Calculations on a (0001)-oriented surface of α-quartz silica (thickness t = 5.5 Å) with BKS (force field) yield a surface energy of 3.6 J/m². When SiO2 (quartz, P3121) is measured, the mean surface energy is 0.78 J/m² (powder).

Calculations on a (10-10)-oriented surface of Ta2HfC3 in #164 (thickness t = 11.0 Å) with DFT-PBEsol yield a surface energy of 4.1 J/m².

With DFT-PBEsol, we obtain for a (110)-oriented surface of titanium disulfide in #122 (thickness t = 5.7 Å) a surface energy of -0.1 J/m².

Calculations on the (100) surface of CaAg2P2 in I4/mmm (4.2 Å film) with DFT-PBE yield a surface energy of 0.7 J/m².

Calculations on a (010)-oriented surface of TaAsP in #12 (thickness t = 8.3 Å) with MACE-MPA-0 (machine-learned potential) yield a surface energy of 1.6 J/m².

With DFT-PBEsol, we obtain for a (001)-oriented surface of B1 scandium nitride (thickness t = 20.3 Å) (remark: doubtful: it includes the strain energy of another functional's geometry) a surface energy of 1.4 J/m².

With MACE-MPA-0 (machine-learned potential), we obtain for a (110)-oriented surface of AgSe in #216 (thickness t = 14.8 Å) a surface energy of 0.2 J/m².

Calculations on the (010) surface of HfPtSi2 in Pmc21 (20.4 Å film) with PET-MAD-S 1.6 (machine-learned potential) yield a surface energy of 3.0 J/m².

With DFT-PBEsol, we obtain for the (11-20) surface of MnFe3 in P-6m2 (3.7 Å film) (remark: doubtful) a surface energy of 3.9 J/m².

Calculations on a (11-20)-oriented surface of WC-type niobium nitride (thickness t = 4.4 Å) with PET-MAD-S 1.6 (machine-learned potential) yield a surface energy of 3.2 J/m².

With DFT-PBE, we obtain for the (0001) surface of hcp Ru in P63/mmc (10.7 Å film) a surface energy of 2.6 J/m².

With DFT-PBE, we obtain for the (10-10) surface of PtCuSn2 in P-3m1 (3.5 Å film) (remark: doubtful: it includes the strain energy of another functional's geometry) a surface energy of 0.8 J/m².

Calculations on the (10-10) surface of LiAuSn2 in P-3m1 (11.2 Å film) with PET-OMAD-S (machine-learned potential) yield a surface energy of 0.7 J/m².

With PET-OMat-S (machine-learned potential), we obtain for a (001)-oriented surface of ordered Hf0.2Ti0.8N in #87 (thickness t = 4.3 Å) a surface energy of 1.2 J/m².

Calculations on a (110)-oriented surface of niobium phosphide in #109 (thickness t = 3.5 Å) with PW91 (remark: doubtful: it includes the strain energy of another functional's geometry) yield a surface energy of 2.1 J/m².

Calculations on a (11-20)-oriented surface of InAg in #156 (thickness t = 4.7 Å) with DFT-PBEsol yield a surface energy of 0.7 J/m².

With MACE-MPA-0+D3(BJ) (machine-learned potential), we obtain for a (010)-oriented surface of Zn2NCl in #33 (thickness t = 7.3 Å) a surface energy of 0.9 J/m².

With AM05, we obtain for the (100) surface of Co2CSe in Pmn21 (4.2 Å film) (remark: doubtful: it includes the strain energy of another functional's geometry) a surface energy of 1.5 J/m².

Calculations on a (11-20)-oriented surface of ordered ZnS0.6Se0.4 in #160 (thickness t = 5.7 Å) with optB86b-vdW+U (remark: doubtful: it includes the strain energy of another functional's geometry) yield a surface energy of 0.6 J/m².

With DFT-PBEsol, we obtain for a (100)-oriented surface of GaRu3 in #139 (thickness t = 7.4 Å) a surface energy of 2.7 J/m².

With DFT-PBE, we obtain for a (001)-oriented surface of Bi2In2Ni3 in #12 (thickness t = 15.6 Å) a surface energy of 0.7 J/m².

With PET-MAD-S 1.6 (machine-learned potential), we obtain for the (010) surface of HfTaSi in Pnma (7.2 Å film) a surface energy of 2.8 J/m².

With DFT-PBEsol, we obtain for a (11-20)-oriented surface of NaYOS in #156 (thickness t = 4.2 Å) a surface energy of 0.5 J/m².

Calculations on the (001) surface of rock-salt LuBi in Fm-3m (9.2 Å film) with WC (remark: doubtful: it includes the strain energy of another functional's geometry) yield a surface energy of 0.7 J/m².